Calculated properties

Compound; Space group; Case; Theory; Remark; Result; experiment
KCsSeF6; P312, no. 149; -; r²SCAN0; -; calculated smallest direct gap 6.860 eV; -
Ga2CaP2O7; R32, no. 155; at the lattice parameters of CaGa2As2O7; DFT-r2SCAN; without LO-TO splitting; highest zone-center phonon frequency 1018 cm⁻¹; -
V5Al; Cmmm; at 15 GPa; rMS-RPBEl; -; volume 12.7 Å³ per atom; -
AlGa4YN6; P3m1, no. 156; -; DFT-HSE06; -; calculated band gap 3.08 eV; -
IrB; Cmcm; -; DFT-HSE06; -; volume 10.2 Å³ per atom; -
ZnPtAuHf; F-43m, no. 216; -; SOGGA11; -; volume 17.2 Å³ per atom; -
Ge2Pb7C; R3m, no. 160; -; r²SCAN+rVV10; -; calculated band gap 0.00 eV; -
VHf3C4; I4/mmm, no. 139; at the lattice parameters of Hf3TaC4; DFT-r2SCAN; -; density of states within about 0.2 eV of the Fermi level 0.350 states/eV per atom; -
Mg3SrO4; Pm-3m, no. 221; -; DFT-r2SCAN; -; volume 11.9 Å³ per atom; -
Bi2BeK2Cs2; R3m, no. 160; -; DFT-PBEsol; -; bulk modulus 11 GPa; -
In6N3PAs2; P31m; at 4 GPa; BLYP; -; density of states within about 0.4 eV of the Fermi level 0.139 states/eV per atom; -
Ir2NbHfCa; I-4m2, no. 119; at the lattice parameters of CaTiNbIr2; vdW-DF-C09; -; calculated band gap 0.00 eV; -
PdBaP; P6_3/mmc, no. 194; -; DFT-r2SCAN; -; "shear modulus (Hill average) 30.03 GPa; Young's modulus (Hill average) 79.20 GPa; elastic constant C11 125.3 GPa; elastic constant C12 75.52 GPa; elastic constant C13 38.34 GPa; elastic constant C33 110.9 GPa"; -
Sn3PbS2Se2; C2/m; -; DFT-r2SCAN; -; "density 6.168 g/cm³; mean distance to the nearest neighbour 2.923 Å; lattice constant a 13.98 Å; lattice constant b 4.209 Å; lattice constant c 7.293 Å; β of the conventional cell 99.89 °"; -
Ga2AgLiTe4; I-4, no. 82; -; vdW-DF3-opt1; -; volume 29.8 Å³ per atom; -
Au3Cu; Pmm2; -; r²SCAN+rVV10+SOC; -; formation energy 0.01 eV per atom; Au3Cu (phase not stated): formation enthalpy = -16.1 kJ/mol (298 K)